DFT results

crystal  symmetry  system  method  remark  result
Ga4PAsSb2  Pmm2  neutral Ga-on-P antisite, 32-atom cell, from the pure elements  r2SCAN+D3(BJ)  -  formation energy 1.63 eV
tetragonal RuIr8  No. 139  -  r²SCAN  -  volume 14.1 Å³/atom
monoclinic Ra2BiSb3O12  No. 5  -  r²SCAN  doubtful  hole mass (harmonic mean over directions) 3.723 m_e
InVO4-V  -  Fe-for-In substitution, 1 in 4  TM  -  net spin moment of the cell 5 μB; largest spin moment on one atom 3.932 μB
monoclinic LaCoN3  No. 12  neutral F interstitial defect, 30-atom cell  MS1  -  net spin moment of the cell 0.999 μB; largest spin moment on one atom 0.255 μB
orthorhombic Ga3NPAs  No. 44  (010)-oriented surface, 5.5 Å film  mBEEF  doubtful: it includes the strain energy of another functional's geometry  surface energy 0.79 J/m2
trigonal FeCo3Ni8  No. 162  (10-10)-oriented surface, 7.4 Å film  GAM  doubtful: it includes the strain energy of another functional's geometry  surface energy 2.53 J/m2
hexagonal AuInBi  No. 186  (11-20)-oriented surface, 4.5 Å film  rev-vdW-DF2  -  density of states within about 0.2 eV of the Fermi level 0.719 states/eV per atom
monoclinic WP2  -  (010)-oriented surface, 9.4 Å film  GGA-PBEsol  -  work function 4.89 eV
rhombohedral Ta3V3Rh2  No. 155  -  HISS  doubtful: the average over energy may be far from the value at the Fermi level itself, and can even change the other way  density of states within about 0.4 eV of the Fermi level 0.389 states/eV per atom
hexagonal Nb5Ga4  No. 193  In-for-Ga substitution (9-fold site), 1 in 16  r²SCAN  -  density of states within about 0.4 eV of the Fermi level 0.456 states/eV per atom
orthorhombic Ba3LaO4  No. 31  -  r²SCAN  -  density of states within about 0.4 eV of the Fermi level 0.439 states/eV per atom
FePt5  P-62m  (10-10) surface, 4.1 Å film  LDA  -  density of states within about 0.2 eV of the Fermi level 1.643 states/eV per atom; largest spin moment on one atom 3.094 μB
rhombohedral LiSn3BiTe5  No. 160  (11-20)-oriented surface, 8.8 Å film  N12  -  ionization energy 4.27 eV
tetragonal Sc5CoAg4  No. 123  (101)-oriented surface, 9.6 Å film  HSE  -  density of states within about 0.2 eV of the Fermi level 0.504 states/eV per atom; spin polarisation near the Fermi level -10.57 %; largest spin moment on one atom 1.666 μB
tetragonal MoMn2Al  No. 123  (110)-oriented surface, 6.2 Å film  r²SCAN  doubtful  net magnetic moment 1.47 μB/atom